Task: estimate the DD-r²SCANH with spin-orbit coupling result for L-LiTa3O8.
Answer: difference between the lowest direct and fundamental band gaps (E_dir − E_g) in DD-r2SCANH 0.07 eV